Q: What does ωB97M-V//r²SCAN+rVV10 give for tricarbonyl(cycloheptatriene)molybdenum adsorbed on amorphous Al2O3 with 7.2×10¹⁴ OH/cm² (A = 1.11 nm² per cell) (remark: not checked against measurements; one patch of a glass that a learned potential made; the slab has a lower form)?
A: The adsorption energy for molecular (undissociated) adsorption, negative if favourable is -1.18 eV.

Q: What does CCSD(T)//PBE0-D3(BJ) give for the gas-phase reaction AlMe2(OiPr) → AlHMe2 + Me2CO (remark: not checked against measurements; the saddle lies below the separated products)?
A: The enthalpy of activation at 298 K (one step) is 142.1 kJ mol⁻¹.

Q: What does ωB97X-D3(BJ) give for gaseous CoO(OH)⁻ (quartet, anion of: hydroxooxocobalt)?
A: The vibrational wavenumber in the harmonic approximation (mode 1 out of 6, lowest first) is 145 cm-1, the vibrational wavenumber in the harmonic approximation (mode 2 out of 6, lowest first) is 160 cm-1, the vibrational wavenumber in the harmonic approximation (mode 3 out of 6, lowest first) is 545 cm-1, the vibrational wavenumber in the harmonic approximation (mode 4 out of 6, lowest first) is 564 cm-1, the vibrational wavenumber in the harmonic approximation (mode 5 out of 6, lowest first) is 894 cm-1 and the vibrational wavenumber in the harmonic approximation (mode 6 out of 6, lowest first) is 3911 cm-1.

Task: estimate the hybrid DFT (HSE06) result for H_i in a-In-Ga-O (In:Ga = 1:1) (mean over 5 sites with 3 In around the hydroxyl's O, Fermi level at the conduction band minimum, against ½H2) (remark: a learned potential made the glass; not checked against measurements).
Answer: energy of formation for charge state +1 -0.60 eV

Task: estimate the HSE06 on r²SCAN geometries result for an O atom (bonded to 3 In and 1 Ga; 3.10 Å from the defect) at an O vacancy holding two H (charge +2; as one H on metal and a hydroxyl; the missing O was bonded to 3 In; nearest metals In at 1.9 Å, In at 2.1 Å, In at 2.3 Å, In at 3.1 Å and Ga at 3.3 Å) in a-InGaZnO (In:Ga:Zn = 2:1:1) (remark: such values missed their lab check; a learned potential made the glass).
Answer: C_Q(¹⁷O) -1.56 MHz

Task: estimate the scalar-relativistic Hartree-Fock result for a two-atom system of uncharged Pd and Bi in free space (lowest-energy electronic solution found, vs. two non-interacting atoms) (remark: not checked against measurements).
Answer: two-body interaction energy at 0.4 Å separation 8460.7 eV, two-body interaction energy at 0.45 Å separation 5921.9 eV, two-body interaction energy at 0.5 Å separation 4287.7 eV, two-body interaction energy at 0.6 Å separation 2412.5 eV, two-body interaction energy at 0.7 Å separation 1404.2 eV and two-body interaction energy at 0.8 Å separation 837.2 eV

Q: What does r²SCAN+rVV10 give for tris(N,N'-diisopropylformamidinato)yttrium adsorbed on α-cristobalite SiO2(101) with 4.9 single silanols per nm² (0.61 intact molecules per nm²)?
A: The shortest O-H···N hydrogen bond length, from surface H to acceptor N is 1.70 Å, the largest adsorption-induced change in Y-N bond length is 0.063 Å and the largest adsorption-induced change in C-N bond length is 0.027 Å.

Task: estimate the DD-PBE0 result for interstitial H in amorphous In-Ga-Zn oxide (In:Ga:Zn = 1:2:1) (remark: a learned potential made the glass; not checked against measurements).
Answer: RMS deviation of the transition level E(+1/-1) from its site average (only the hydride considered at q = -1) 0.25 eV

Task: estimate the DFT (r2SCAN) result for an In atom (neighbours O at 2.06, 2.09, 2.10, 2.32 and 2.41 Å; nearest metal Ga at 3.03 Å; 2.15 Å from the defect) at an O vacancy (charge +1; the missing O was bonded to 3 In; nearest metals In at 2.0 Å, In at 2.1 Å, In at 2.5 Å, Zn at 3.4 Å and Ga at 3.5 Å) in a-InGaZnO (In:Ga:Zn = 2:3:1) (remark: a learned potential made the glass; this form is never the stable one in HSE06).
Answer: s contribution to the local spin moment in the PAW sphere 0.030 electrons, p-projected spin density integrated over the atomic PAW sphere 0.023 electrons and d component of the site-projected spin magnetisation (PAW sphere) 0.011 electrons

Q: What does harmonic transition-state theory on rev-vdW-DF2 give for the reaction H2* + F* → HF* + H* on Mo(110) precovered with 10.7 F per nm² (1.12 nm² cell) (remark: this method missed its lab check on clean surfaces' barriers; an adsorbed state may be short-lived; the layer has a lower arrangement that the search missed)?
A: The log10 of the reverse rate constant in s⁻¹ at 300 °C, per site at unit coverages is 7.8.

Task: estimate the B3LYP-D4/C-PCM result for the aqueous cleavage of the Sn-O bond of Sn(OH)3-OIn(OH)2(H2O) (a cluster model of an oxide of In, Ga, Zn or Sn, such as IGZO or ITO) by H2O2 (keeping its O-O bond) (plus 3 explicit H2O, etchant conc. 1 M, route beginning with attachment of the incoming group to the metal) (remark: this method missed its lab check; the metal has fewer neighbors than in many solids, so may react far more easily than its film; the metal may hold too few waters; ωB97M-V's barriers on metals are below measured ones; forms with a further bridge, which can be much lower, were left out).
Answer: Gibbs free energy increase at 25 °C between the two points that define the ωB97M-V barrier 37.3 kJ mol⁻¹

Task: estimate the PBE0-D3(BJ)//ωB97X-D3(BJ) result for the dipolar dissociation (DD) channel e⁻ + HfCl3Br → Br⁻ + [HfCl3]⁺ + e⁻ (gas phase) (remark: not checked against measurements).
Answer: thermodynamic threshold energy at 0 K 9.00 eV